Computed values

Q: What does r2SCAN+rVV10 give for the band of the O-H stretch of OH bonded to Hf (the lower in wavenumber of 2 such; one mode per cell) at the reacting site after the step Hf-O-H* + SiCl4 → Hf-O-SiCl3* + HCl (earlier: HfCl4 binds at O-H and loses Cl as HCl, then H2O replaces the grafted group's Cl with OH, releasing HCl (three times)) on Q³ α-cristobalite SiO₂(101) surface (4.9 SiOH nm⁻²) (simulation cell of 1.6 nm²) (remark: the product may have lower forms)?
A: The mean bond length ⟨r⟩ of the stretching bonds is 0.962 angstrom and the Cartesian force constant of the bonded pair projected onto the bond axis is 49.8 eV/Å².

Task: estimate the rev-vdW-DF2 result for the band of the O-H stretch of OH bonded to Si (4 modes per cell) on Si(100)-(2×1), with one OH and one H on each dimer, and every OH on the same side of the row (1.2 nm² cell).
Answer: mean bond length ⟨r⟩ of the stretching bonds 0.974 angstrom